crystal & system & method & remark & result \\
\hline
amorphous Ga-Zn oxide (Ga:Zn = 1:1) & Zn atom (bonded to 4 O; 3.26 Å from the defect) at an O vacancy holding one H (charge -1; as H on metal; the missing O was bonded to 2 Ga and 1 Zn; nearest metals Zn at 1.7 Å, Ga at 1.7 Å, Ga at 2.1 Å, Zn at 3.4 Å and Ga at 3.5 Å) & DFT-r2SCAN & such values missed their lab check; a learned potential made the glass; metals trap two of the electrons & ⁶⁷Zn NMR quadrupolar coupling parameter C_Q 13.2 MHz; quadrupole asymmetry parameter η 0.35 \\
amorphous GaZnO_x (Ga/Zn = 1/5) & Zn atom (bonded to 5 O; 2.83 Å from the defect) at an O vacancy holding two H (charge +2; as one H on metal and a hydroxyl; the missing O was bonded to 1 Ga and 3 Zn; nearest metals Ga at 1.7 Å, Zn at 2.1 Å, Zn at 2.1 Å, Zn at 2.3 Å and Zn at 3.4 Å) & HSE06 on r2SCAN geometries & such values missed their lab check; a learned potential made the glass & ⁶⁷Zn NMR quadrupolar coupling parameter C_Q -20.6 MHz \\
amorphous InZnO_x (In/Zn = 1/5) & Zn atom (bonded to 4 O; 3.67 Å from the defect) at interstitial H (charge -1; as H on metal; nearest metals Zn at 1.7 Å, Zn at 1.7 Å, Zn at 2.6 Å, In at 2.6 Å and In at 3.3 Å) & HSE06 on r2SCAN geometries & such values missed their lab check; a learned potential made the glass; usually not the lowest form at this charge & ⁶⁷Zn NMR quadrupolar coupling parameter C_Q -24.0 MHz \\